DFT results

compound & system & functional & remark & result \\
\hline
O_i near the SiO₂/Al₀.₂₅Ga₀.₇₅N interfaces (polar faces of Al₀.₂₅Ga₀.₇₅N) & 0.3 Å into the amorphous SiO2 from interface 2, the N face, (000-1), of Al0.25Ga0.75N against SiO2, bonded to 1 Ga + 1 O + 1 Si at charge +2, bonded to 1 Ga + 1 Si at charge -2 & HSE06 & one site in one model; the defect moves or rebonds away from this site & net spin moment (charge state 0) 0.00 μB; length of the O atom's shortest bond, to Si (charge state 0) 1.590 Å; intrinsic atomic orbital (IAO) charge of the O atom (charge state 0) -0.86 e \\
interstitial O near the interface of amorphous HfO2 on amorphous InGaZnO4 & 1.1 Å into the amorphous InGaZnO4 from interface 1, bonded to 1 Hf + 1 O + 1 Zn at charge +2, bonded to 2 In + 1 Zn at charge -2 & HSE06 & one site in one model; the defect moves or rebonds away from this site & net spin moment (charge state 0) 0.00 μB; length of the O atom's shortest bond, to Zn (charge state 0) 2.027 Å; intrinsic atomic orbital (IAO) charge of the O atom (charge state 0) -0.95 e \\
C_i near the a-SiO₂/a-InGaZnO₄ interface & located 1.4 Å inside the amorphous InGaZnO₄ layer from interface 2, coordinated by 1 Ga + 2 O at charge +2 and by 2 O + 1 Zn at charge 0 & HSE06 & one site in one model & net spin moment (charge state +2) 0.00 μB; length of the C atom's shortest bond, to O (charge state +2) 1.232 Å; intrinsic atomic orbital (IAO) charge of the C atom (charge state +2) 0.33 e \\
Si vacancy (V_Si) near the SiO₂/4H-SiC(1-100) interface & interface 1, 1.9 Å deep in SiC (4H polytype), site with C coordination number 4 & HSE06 & one site in one model; the defect moves or rebonds away from this site; its rebonding leaves an atom further out short of a bond & net spin moment (charge state +2) 0.00 μB; shortest distance across the vacancy, C-C (charge state +2) 1.49 Å \\
interfacial N dangling bond backed by two Si and one Ga, with H added, in Si₃N₄ on the polar faces of Al₀.₂₅Ga₀.₇₅N & d = 1.1 Å into a-Si₃N₄ from the metal-polar (0001) Al₀.₂₅Ga₀.₇₅N interface (#1) & HSE06 & one site in one model & net spin moment (charge state +1) 1 μB; largest Hirshfeld spin of one atom, on N (charge state +1) 0.61 μB \\
Te-site Fe in free-standing 2H-MoTe₂ single layer & - & HSE06 & such sites, shapes and spins missed their lab check & net spin moment (charge +1) 3 μB; distance from the Fe atom to its nearest neighbour, Mo (charge +1) 2.61 Å; Bader charge of the Fe atom (charge +1) 0.33 e; distance from the Fe atom to its nearest neighbour, Mo (charge 0) 2.59 Å; Bader charge of the Fe atom (charge 0) 0.32 e; net spin moment (charge -1) 5 μB \\
an O vacancy near the interface of HfO2/SiO2 on Si(110) & 0.2 Å into the amorphous SiO2 from interface 1, the upper (110) face of Si against SiO2, at a site bonded to 2 Si & HSE06 & one site in one model & net spin moment (charge state -2) 0.00 μB; shortest distance across the vacancy, Si-Si (charge state -2) 3.62 Å \\
regular Si-Si bond with added H and OH near the interface of SiO2 on Si0.75Ge0.25(001) strained to Si & at a depth of 1.6 Å in the Si₀.₇₅Ge₀.₂₅ from interface 1 & HSE06 & one site in one model; its depth differs with its charge & net spin moment (charge state +2) 0.00 μB \\
gallium vacancy in the vicinity of the interface between a pseudomorphic Al₀.₂₅Ga₀.₇₅N layer and GaN(0001) & interface 1: Ga-polar GaN(0001) against Al₀.₂₅Ga₀.₇₅N, site 3.6 Å into GaN with 4 N neighbours & HSE06 & one site in one model; a broken-symmetry spin state & net spin moment (charge state +1) 0.00 μB; shortest distance across the vacancy, N-N (charge state +1) 3.60 Å; largest Hirshfeld spin of one atom, on N (charge state +1) 0.76 μB \\
Sc adatom on a freestanding 2H-MoSe₂ monolayer & - & HSE06 & the same atoms are lower as another defect; such sites, shapes and spins missed their lab check & net spin moment (charge +2) 1 μB; distance from the Sc atom to its nearest neighbour, Se (charge +2) 2.61 Å; height of the Sc atom above the sheet's outer atomic plane (charge +2) 1.74 Å; Bader charge of the Sc atom (charge +2) 1.48 e; net spin moment (charge +1) 2 μB; distance from the Sc atom to its nearest neighbour, Se (charge +1) 2.62 Å \\
interfacial As-vacancy–H complex in the coherently strained In₀.₅Ga₀.₅As/InP(001) heterostructure & at a depth of 0.8 Å in the In₀.₅Ga₀.₅As from interface 1 & HSE06 & one site in one model; its depth differs with its charge & net spin moment (charge state +2) 0.00 μB; length of the H atom's shortest bond, to In (charge state +2) 2.041 Å; intrinsic atomic orbital (IAO) charge of the H atom (charge state +2) -0.17 e \\
an O vacancy near the interface of GeO2 on Ge(001) & 0.9 Å into the amorphous GeO2 from interface 2, at a site bonded to 2 Ge & HSE06 & one site in one model & net spin moment (charge state -2) 0.00 μB; shortest distance across the vacancy, Ge-Ge (charge state -2) 4.35 Å \\
extra W atom in amorphous SiOₓ with x = 1.5 & charge q = +1, average of all cells & r2SCAN & the glass is a bond-switching model & net spin moment (at the start of migration) 2 μB; distance from W to its nearest atom (at the start of migration) 2.09 Å; strain energy of the glass (at the start of migration) 5.06 eV \\
near-interface N_O in an a-HfO₂/a-In₃GaZn₂O₈ stack & a-In₃GaZn₂O₈ side, 2.6 Å from interface 1, local coordination 3 In + 1 Zn & HSE06 & one site in one model; its depth differs with its charge & net spin moment (charge state +4) 1 μB; length of the N atom's shortest bond, to O (charge state +4) 1.286 Å; intrinsic atomic orbital (IAO) charge of the N atom (charge state +4) 0.11 e; largest Hirshfeld spin of one atom, on N (charge state +4) 0.51 μB \\
oxygen vacancy with added NH near the interface of amorphous Al₂O₃ on β-Ga₂O₃(-201) & 1.1 Å into the a-Al₂O₃ from interface 1 & HSE06 & one site in one model; the passivant doesn't stay bonded at the defect & net spin moment (charge state +1) 1 μB; largest Hirshfeld spin of one atom, on N (charge state +1) 0.76 μB \\
H_i near the SiO₂/Si₀.₅Ge₀.₅(001) interface, Si₀.₅Ge₀.₅ coherently strained to Si & depth of 0.6 Å in amorphous SiO₂ from interface 1, 1 Si neighbor(s) in charge state +1, 1 Si neighbor(s) in charge state -1 & HSE06 & one site in one model & net spin moment (charge state +1) 0.00 μB; length of the H atom's shortest bond, to Si (charge state +1) 1.465 Å; intrinsic atomic orbital (IAO) charge of the H atom (charge state +1) -0.11 e \\